When RuNiSnSi (Pmn2₁, no. 31) is calculated with DFT-r2SCAN, the volume is 15.6 Å³ per atom.
When In₂AlAs₂Sb (P3m1, no. 156) is calculated with DFT-PBEsol, the volume is 28.6 Å³ per atom.